Simulation summary

Task: estimate the r2SCAN+U result for GaCrSnO6 [P42nm].
Answer: Pugh's ratio B/G 2.06, longitudinal speed of sound 7.59 km s⁻¹, shear-wave speed cs 4.12 km s⁻¹, vm 4.60 km s⁻¹, θ_Debye 627 K and minimum lattice contribution to the thermal conductivity 1.8 W/(m·K)

Q: What does r2SCAN+rVV10 give for monoclinic Ga2Cd3Cl8 [C2/m]?
A: The average Bader volume per Cd atom is 15.8 Å³, the average Bader volume per Ga atom is 25.0 Å³ and the average Bader volume per Cl atom is 30.8 Å³.

Task: estimate the r2SCAN meta-GGA result for tetragonal Al3Au4AgSr2 [P-4m2].
Answer: compression modulus 78 GPa

Task: estimate the r2SCAN meta-GGA result for cubic RhMnTi2 [Fm-3m].
Answer: interband imaginary permittivity ε″ at 0.5 eV 46, interband imaginary permittivity ε″ at 0.75 eV 29, interband imaginary permittivity ε″ at 1 eV 25, interband imaginary permittivity ε″ at 1.25 eV 29, interband imaginary permittivity ε″ at 1.5 eV 38 and interband imaginary permittivity ε″ at 2 eV 39

Q: What does r2SCAN+rVV10 give for Rb3AlBi2 [Ibam]?
A: The effective mass of electrons is 0.11 m_e.

Q: What does r2SCAN meta-GGA give for monoclinic PuMgCa2O6 [P21/c]?
A: The theoretical minimum direct energy gap is 0.73 eV and the theoretical fundamental gap including spin–orbit effects is 1.36 eV.

Task: estimate the r2SCAN+rVV10 result for monoclinic UIn2RbBr8 [P2/m].
Answer: N(EF) with SOC 0.36 per eV per atom

Task: estimate the r2SCAN+rVV10 result for hexagonal scandium monotelluride (ScTe) [P-6m2].
Answer: real permittivity ε′ at 633 nm 9.6 and imaginary part of the dielectric function at 633 nm 7.2